formula & symmetry & system & functional & remark & ⁹¹Zr principal hyperfine coupling constant of smallest magnitude [MHz] & ⁹¹Zr hyperfine interaction tensor eigenvalue of second-largest magnitude [MHz] & ⁹¹Zr principal hyperfine coupling constant of largest magnitude [MHz] \\
\hline
monoclinic ZrO$_{2}$ & #14 & H–O complex ($\mathrm{H_{i}}$–$\mathrm{O_{i}}$), charge 0, spin 1/2, about C1 symmetry, nucleus: Zr with 8 O at 2.10 to 2.40 Å, 2.21 Å from the atom with the most spin & DFT-HSE06 & this charge is never the stable one; the isotropic part is numerically unsure by about 3 MHz; the isotropic part lacks core polarization & 8.96 & 9.62 & 10.9 \\